First-principles data

crystal  symmetry  theory  remark  bulk modulus divided by modulus of rigidity  longitudinal elastic wave velocity (v_l) [km/s]  shear sound velocity [km/s]  average sound speed v_avg [km/s]  Debye characteristic temperature [K]  κ_L,min [W m⁻¹ K⁻¹]
MgV₂O₅  Cmcm  r2SCAN+U  -  2.66  7.00  3.50  3.93  502  1.4
Nb₅MoSb₂  P4̄m2  r2SCAN meta-GGA  metallic, and in good metals electrons carry most of the heat  1.95  5.89  3.25  3.62  411  1.0
CuInSeS  I2₁2₁2₁  r2SCAN meta-GGA  -  2.66  4.37  2.19  2.45  258  0.60
MgMnGaO₄  P4₁22  r2SCAN+U  -  2.32  7.46  3.91  4.37  592  1.8
ZnCr2TiO6  R3  r2SCAN+U  -  2.27  8.07  4.25  4.75  656  2.0
RbKAl₂Si₂  P4mm  r2SCAN meta-GGA  metallic, and in good metals electrons carry most of the heat  1.30  4.20  2.58  2.85  286  0.59
InSbF₄  P2₁/c  r2SCAN+rVV10  -  3.47  2.24  1.02  1.15  132  0.35
C₈H₂Mn₂O₆  R3̄  r2SCAN+rVV10  -  4.03  5.25  2.27  2.56  258  0.63
ScMg₂Pt₉  P4/mmm  r2SCAN meta-GGA  metallic, and in good metals electrons carry most of the heat  2.32  4.45  2.33  2.61  312  0.82
Ba₅Mg₄Au₄  I4/m  r2SCAN meta-GGA  metallic, and in good metals electrons carry most of the heat  3.01  2.68  1.28  1.44  137  0.30
TaNb₂Mn₃  P4/mmm  r2SCAN meta-GGA  metallic, and in good metals electrons carry most of the heat  2.11  6.13  3.31  3.69  454  1.2
MgNi₂As₂  C2/m  r2SCAN meta-GGA  metallic, and in good metals electrons carry most of the heat  3.22  4.94  2.32  2.61  312  0.86